Calculated properties

amorphous Ga-Zn oxide (Ga:Zn = 1:2), O atom (bonded to 1 Ga and 2 Zn; 3.56 Å from the defect) at interstitial H (charge -1; as a hydroxyl; nearest metals Ga at 2.4 Å, Zn at 2.4 Å, Zn at 2.5 Å, Zn at 2.6 Å and Zn at 2.7 Å) by r2SCAN meta-GGA (remark: such values missed their lab check; a learned potential made the glass; metals trap two of the electrons, and in HSE06 such forms are almost never as stable as charge +1) -> ¹⁷O quadrupolar coupling constant C_Q 5.52 MHz, quadrupole asymmetry parameter η 0.25